DFT results

| Crystal | Symmetry | Method | Remark | Formation energy [eV per atom] | measured |
|---|---|---|---|---|---|
| Sn3PtS4Se4 | P3m1 | SevenNet-0 (machine-learned potential) | doubtful: it includes the strain energy of another functional's geometry | -0.33 | - |
| trigonal BeHMgSb | P3m1, no. 156 | HSE | doubtful: it includes the strain energy of another functional's geometry | -0.09 | - |
| cubic C6Li2N6RuZn | Fm-3m, no. 225 | GGA-PBEsol | - | 0.13 | - |
| tetragonal HgS | P4_2/mnm, no. 136 | r²SCAN | - | -0.20 | HgS (phase not stated): formation enthalpy = -58.2 kJ/mol (298 K) |
| monoclinic Bi4SSeTe4 | P2/m, no. 10 | LDA | - | -0.30 | - |
| rhombohedral CNTaTi | R-3m, no. 166 | GGA-PBEsol | - | -1.19 | - |
| SrCd2Ag3 | P6/mmm | r²SCAN | - | -0.23 | - |
| tetragonal ordered BeSe0.4Te0.6 | I-4m2, no. 119 | HSE | - | -0.64 | - |
| Zr2S3Se | P-3m1 | MACE-MPA-0+D3(BJ) (machine-learned potential) | - | -1.56 | - |
| tetragonal FePdPt2 | P4/mmm, no. 123 | LDA | doubtful: it includes the strain energy of another functional's geometry | -0.08 | - |
| Mg2CdZnO4 | Amm2 | GGA-PBEsol | - | -1.91 | - |
| tetragonal GaRh4Sc2Zn | P4/mmm, no. 123 | r²SCAN | - | -0.95 | - |
| orthorhombic CNTaTi3 | Imm2, no. 44 | HSE | doubtful: it includes the strain energy of another functional's geometry | -1.02 | - |
| monoclinic MoS6Zr2 | C2/m, no. 12 | HSE | doubtful: it includes the strain energy of another functional's geometry | -1.30 | - |
| trigonal Ge2PbSi5 | P3m1, no. 156 | HSE | - | 0.18 | - |
| tetragonal BaCaCuLa2 | P4/mmm, no. 123 | optB88-vdW | - | 0.08 | - |